r2SCAN gives a C interstitial in baddeleyite-type hafnia (total spin moment of 1 μB in the +3 charge state and 0 μB in the +2 charge state, with a metastable structure in the +3 charge state) (remark: one charge is never the lowest (negative U)) a generalised configuration coordinate offset ΔQ between the +3 and +2 charge states of 2.81 amu^½ Å and a largest single-atom relaxation between charge states +3 and +2 of 0.15 angstrom.
HSE06 on r2SCAN geometries gives a Zn atom (bonded to 4 O at 1.93 to 2.05 Å) in a-GaZnO (Ga:Zn = 1:5) (pristine, quenched model 1) (remark: such values missed their lab check; a learned potential made the glass) a nuclear quadrupole coupling constant C_Q of ⁶⁷Zn of 23.6 MHz.
r2SCAN-D4//PBE0-D3(BJ) predicts that the gas-phase reaction BiMe2(SiH3) → BiMe2 + SiH3 (remark: not checked against measurements) has a bond-breaking enthalpy at 298 K of 204.8 kJ mol⁻¹.
r2SCAN+rVV10 predicts that tricarbonyl(trimethylenemethane)ruthenium adsorbed on a full inhibitor layer of pyridine (bound by pyridine → C5H4N* + ½ H2; 4.6 per nm²) on clean Mo(110) (cell footprint 1.54 nm²) has a nearest-neighbor distance from the molecule's C to inhibitor H of 2.58 angstrom, an elevation of the precursor's Ru above the highest non-hydrogen atom of the undisturbed layer of 3.1 angstrom and a net charge of the adsorbed molecule by Bader charge analysis of -0.01 e.
r2SCAN predicts that the Σ13 (510)[001] symmetric tilt grain boundary in diamond-cubic Ge (remark: may depend on the cell's size) has a closest Ge-Ge contact distance of 2.40 angstrom.
B3LYP-D4/C-PCM with no outer waters gives the aqueous [Pd(NH₃)₂(H₂O)₂]²⁺ ion (square planar, S = 0) a highest ν_harm of 3783 cm-1.
ωB97M-V//r2SCAN+rVV10 predicts that the reaction O-H* + (O)2WF4* → (O)3WF3* + HF (later ligand exchange; following O-H* + WF6 → O-WF5* + HF and then O-H* + O-WF5* → (O)2WF4* + HF; the grafted W is bonded to two O of the surface) on amorphous SiO₂ with a surface OH concentration of 4.1 per nm² (cell cross-section 1.45 nm² parallel to the surface) (remark: r2SCAN+rVV10 missed its lab check on barriers; a higher saddle may lie on the way; may be largely strain; one patch of a glass that a learned potential made) has a forward activation energy of 1.97 eV and an activation energy of the reverse reaction starting from the adsorbed products of 0.05 eV.
RPBE + a wind-force scattering model gives the jump of one solute Fe atom into a neighboring Nb vacancy in Nb (space group Im-3m) (2.86 Å jump with fractional vector 0.5, 0.5, 0.5) (remark: the same calculation in r2SCAN missed its lab check; its sign is often wrong in transition metals) an electron-wind parameter K = ρZ_wind for I ∥ jump vector, counted negative when the wind drives the atom along the electron flow of 74 micro-ohm cm.
transition-state theory on r2SCAN+rVV10 gives the reaction PhSH → SPh* + H* (by S-H scission, with the H going to the surface's N; PhSH = benzenethiol) on bare TiN(100) slab (1.16 nm² surface unit cell, gas-phase pressure of 10 Pa) (remark: this method missed its lab check on sticking probabilities; the product can fall back, so it assumes a further step that takes 1 s) a log₁₀ of the net reaction rate per surface site (s⁻¹) at 150 °C, side reactions ignored of 2.7, a log₁₀ of the net reaction rate per surface site (s⁻¹) at 250 °C, side reactions ignored of -0.2, a log₁₀ of the net reaction rate per surface site (s⁻¹) at 350 °C, side reactions ignored of -2.4 and a log₁₀ of the net reaction rate per surface site (s⁻¹) at 450 °C, side reactions ignored of -4.0.
RPBE gives the TaC(100)-supported Cu_3 cluster (bare support) (lowest-energy structure found, unreacted with the surface) (remark: the same calculation in r2SCAN+rVV10 missed its lab check) an average adatom–adatom binding energy per atom of the cluster, isolated-adatom reference (positive = attractive) of 0.54 eV, an E_(N−1) + E1 − EN (adsorbed clusters and isolated adatom) of 0.75 eV, an energy per atom relative to the bulk metal of 0.74 eV and an Eb/n relative to isolated gas-phase atoms (positive = bound) of 2.30 eV.
RPBE//rev-vdW-DF2 predicts that the reaction CH3CO* → CH3* + CO* on Ru(0001) precovered with 13.8 O per nm² (1.02 nm² cell) (remark: the layer rearranges into a higher form than its reference, and a lower one may exist) has an activation energy (Ea) relative to the adsorbed reactant state of 1.31 eV, a reverse Ea relative to isolated adsorbed products of 0.57 eV and a ΔEa,app (covered − clean), with gas-phase reference states of 1.94 eV.
B3LYP-D4/C-PCM predicts that Si-Si bond cleavage in SiH₂(SiH₃)-SiH₃ (a cluster model of silicon) by HF₂⁻ in aqueous solution (with 3 extra explicit water molecules and 1 M etchant, via an associative route) (remark: this method missed its lab check; rough, as its top isn't a saddle) has a Gibbs free energy increase at 25 °C between the two points that define the ωB97M-V barrier of 129.6 kJ mol⁻¹.
scalar-relativistic ωB97M-V gives an isolated pair of neutral Rb and Cs atoms (lowest electronic state found, relative to the separate atoms) (remark: not checked against measurements) an interatomic potential at 3.75 Å of -0.432 eV.
optB88-vdW//rev-vdW-DF2 gives C2 adsorbed on NiAl(110) exposing both Al and Ni atoms (remark: the same calculation in rev-vdW-DF2 missed its lab check) an energy of formation from CH₄(g) and H₂(g) of 3.68 eV.
RPBE on r2SCAN geometries predicts that amorphous W₃₆Si₁₄N₅₀ with one W atom replaced by Ru (site average) (remark: not checked against measurements; a learned potential made the glass; only 2 sites gave a value; sites were chosen for an easy hop of the host's atom) has a binding energy of the solute–V_W pair at neighbouring sites (positive = bound) of -0.13 eV.
r2SCAN predicts that H trapped at a vacancy of N in NbN (space group P-6m2) (H next to 6 Nb and 2 N) (remark: not checked against measurements) has an Eb of interstitial H to the vacancy (no ZPE, Eb > 0 for attraction) of 0.47 eV and an interstitial H–vacancy binding energy including zero-point energy (positive = attractive) of 0.63 eV.